- Ti2VMoC4 in R3m, #160: MACE-MPA-0 (machine-learned potential) lowest zone-centre optic mode frequency (negative when imaginary) 105.2 1/cm
- NaPoSe2 in I41/amd, #141: DFT-PBEsol lowest zone-centre optic mode frequency (negative when imaginary) 47.45 1/cm
- Pt2NiGe4 in R-3m: DFT-PBEsol lowest zone-centre optic mode frequency (negative when imaginary) 44.80 1/cm
- AuAg4 in I4/m, #87: EAM (force field) lowest zone-centre optic mode frequency (negative when imaginary) 91.79 1/cm
- ordered Mg0.25Cd0.75Se0.75Te0.25 in P3m1, #156: DFT-PBEsol lowest zone-centre optic mode frequency (negative when imaginary) 25.17 1/cm
- Ag3AuSe2 in R32, #155: PET-OMAD-S (machine-learned potential) lowest zone-centre optic mode frequency (negative when imaginary) 52.01 1/cm
- MgYAu4Zn2 in R-3m: DFT-PBEsol lowest zone-centre optic mode frequency (negative when imaginary) 54.40 1/cm
- MgTi2C in P63/mmc: DFT-PBEsol lowest zone-centre optic mode frequency (negative when imaginary) 29.17 1/cm
- CdSb2 in P-3m1: PET-MAD-S 1.6 (machine-learned potential) lowest zone-centre optic mode frequency (negative when imaginary) 79.65 1/cm
- Ta7Ir6 in R-3m, #166: DFT-PBEsol lowest zone-centre optic mode frequency (negative when imaginary) -32.07 1/cm
- Cs2RuO2Cl4 in I4/mmm, #139: SevenNet-0 (machine-learned potential) lowest zone-centre optic mode frequency (negative when imaginary) -34.63 1/cm
- Pt5Cu4 in I4/mmm: MACE-MPA-0 (machine-learned potential) lowest zone-centre optic mode frequency (negative when imaginary) 78.42 1/cm